Computed values

At the r²SCAN + spin-orbit coupling level, Sc₆MnBi₂ in P6̄2m shows an orbital magnetic moment of manganese with spins along c of 0.008 μ_B, an orbital magnetic moment of bismuth with spins along c of 0.006 μ_B, a manganese orbital moment m_orb for S ∥ a of 0.008 μ_B and a bismuth orbital moment m_orb for S ∥ a of 0.007 μ_B. According to HSE06 hybrid DFT, PbErInCl₆ in P3̄1c (remark: 4f levels left out) has a calculated Eg (with SOC) of 3.62 eV and a calculated minimum vertical band gap in the presence of SOC of 3.67 eV. At the r²SCAN + spin-orbit coupling level, LaFe₆Si₆ in P6/mmm shows an orbital magnetic moment of iron with spins along c of 0.052 μ_B and an iron orbital moment m_orb for S ∥ a of 0.053 μ_B. According to r2SCAN meta-GGA, NaHg₂AcF₈ in P2/m has an absolute value of the nuclear quadrupole coupling constant of mercury of 112 MHz and a frequency of the uppermost Hg NQR line of 57.1 MHz.